First-principles data

## Na4Ag2O (I4/mmm), (112) surface
DFT (r2SCAN) results
surface energy σ: 0.33 J/m2

## gold diantimonide (Pa$\bar{3}$), (100) facet
r²SCAN+rVV10 results
surface energy σ: 0.58 J/m2